## Si3C2Ge (Imm2), (100) surface, 6.4 Å film
GGA-PBE results
calculated smallest direct gap: 0.563 eV

## monoclinic LuO8ScTa2 (Cm, monoclinic)
rSCAN results
remark: doubtful: it includes the strain energy of another functional's geometry
energy of mixing from LuTaO4 and ScTaO4 in the C2/m structure: 8.493 meV/atom

## (0 0 1)-oriented monoclinic FeKSe2 surface (C2/c, monoclinic), t_film = 7.8 Å
GGA-PBE results
remark: not the ground state; doubtful
density of states within about 0.2 eV of the Fermi level: 0.507 states/eV per atom

## (11-20)-oriented trigonal ordered Mg0.25Hg0.25Zn0.5O surface (P3m1, trigonal), t_film = 6.7 Å
r2SCAN meta-GGA results
ionization potential: 5.93 eV

## rhombohedral B2CTe (R3m, rhombohedral), nanosheet, 1-layer-thick film
DFT-LDA results
remark: doubtful: it includes the strain energy of another functional's geometry
energy of formation: 0.83 eV per atom

## hexagonal dihafnium sulfide (P63/mmc, hexagonal), P at the S position (P_{S}), on 1 of 8 sublattice sites
GGA-PBE results
density of states within about 0.4 eV of the Fermi level: 0.374 states/eV per atom

## Sn2S2SeTe (P3m1), neutral Te vacancy, 24-atom cell, from the pure elements
PBE+D3(BJ) results
defect formation energy: 0.55 eV

## orthorhombic Hf2InN3 (Immm, orthorhombic)
PET-OMat-S (machine-learned potential) results
bulk modulus: 176 GPa

## tetragonal Ag3Cl2F (I4/mmm, tetragonal)
GGA-PBE results
calculated band gap: 0.75 eV

## MnFe2Ni (Pmmm), (110) surface, 4.1 Å film
GGA-PBEsol results
density of states within about 0.2 eV of the Fermi level: 1.133 states/eV per atom
spin polarisation near the Fermi level: -68.61 %
largest spin moment on one atom: 3.714 μB

## Sr4Bi3 (I-43d), neutral Sr-on-Bi antisite, 28-atom cell, Bi-rich
GGA-PBEsol results
remark: doubtful: it includes the strain energy of another functional's geometry
defect formation energy: 3.41 eV

## rhombohedral CCu3Hg (R-3m, rhombohedral), Pb at the Hg position (Pb_{Hg}), on 1 of 7 sublattice sites
GGA-PBE results
lattice constant a: 5.689 Å
lattice constant c: 6.987 Å
mean distance from the doped site to its 12 nearest neighbours: 2.937 Å
change in volume per atom: 1.357 %

## IrPtGeSi (Pmn21), (100) surface, 3.6 Å film
GGA-PBEsol results
work function: 4.74 eV

## monoclinic hafnium(IV) chloride (P2/c, monoclinic)
optB88-vdW results
energy of formation: -2.11 eV per atom
observed: formation enthalpy -237 kcal/mol (298 K)

## (0 1 0)-oriented monoclinic ordered Cd0.75Zn0.25S0.5Se0.5 surface (Cm, monoclinic), t_film = 10.3 Å
DFT-LDA results
remark: doubtful: it includes the strain energy of another functional's geometry
surface energy: 0.50 J/m²

## orthorhombic ordered Zr0.5Ti0.5Si2 (F222, orthorhombic), As at the Si position (As_{Si}) (next to 9 Si, 2 Ti and 3 Zr), As doping level: 4.17%
WC results
density of states within about 0.4 eV of the Fermi level: 0.327 states/eV per atom

## orthorhombic InS (Pnnm), (010) surface, 10.7 Å film
MACE-MPA-0+D3(BJ) (machine-learned potential) results
surface energy: 0.85 J/m²

## orthorhombic InN3ScY (Imm2, orthorhombic)
GGA-PBE results
transverse speed of sound in a polycrystal: 3.961 km/s
elastic Debye temperature: 555.3 K

## (1 1 1)-oriented L12 Au3Li surface, t_film = 11.5 Å
PET-OMAD-S (machine-learned potential) results
surface energy: 0.92 J/m²

## Bi3SbTe6 (Cm), sheet, 3 layers
rVV10 results
hole mass (harmonic mean over directions): 1.347 m_e

## rhombohedral AsCdSe3 (R-3, rhombohedral)
r2SCAN+D3(BJ) results
bulk modulus: 28 GPa

## (1 1 0)-oriented cubic GeNiSi surface (F-43m, cubic), t_film = 7.8 Å
GGA-PBE results
calculated band gap: 0.00 eV

## CaFCl (P4/nmm), under +0.75% of biaxial strain in the (001) plane
DFT-LDA results
lattice constant a: 3.808 Å
lattice constant c: 6.589 Å
observed: unstrained CaFCl (rorisite, P4/nmm): a = 3.89, c = 6.81 Å

## hexagonal Se4VW (P-6m2, hexagonal), neutral Se monovacancy (v_{Se}) (next to 3 W), periodic cell with 24 atoms
PBE+D3(BJ) results
mean outward shift of the defect site's first shell of neighbours: -0.068 Å
largest shift of a host atom: 0.092 Å